Calculated properties

LDA run on PdCoTi2La (I4mm, tetragonal) finished: near-Fermi-level density of states (DOS, window half-width ≈ 0.2 eV) = 0.766 states/eV per atom
PBEsol run on Ga3ScSe4Te2 (C2, monoclinic) finished: mean Sc–neighbor distance (6 nearest neighbors) = 2.738 angstrom, mean Ga–neighbor distance (6 nearest neighbors) = 2.697 angstrom
PBEsol run on Pb2ZnBeSbPAs2 (P1, triclinic) finished: volume = 25 Å3/atom
r2SCAN run on RhPdCaP2 (I-4m2, tetragonal) finished: volume = 16 Å3/atom
HSE12s run on Ni4Cr (I4/m, tetragonal) finished: near-Fermi-level density of states (DOS, window half-width ≈ 0.4 eV) = 0.592 states/eV per atom
r2SCAN+D3(BJ)-ATM run on AuLa2LiO2Se2 (P-4m2, tetragonal), +0.8% biaxial strain in the (001) plane finished: calculated minimum direct band gap = 1.623 eV
PBEsol run on SnCdS3 (Pnma, orthorhombic) finished: volume = 21 Å3/atom
r2SCAN+D3(BJ) run on HfZr2S6 (C2/m) finished: direction-averaged hole mass m_h (harmonic mean) = 0.795 m₀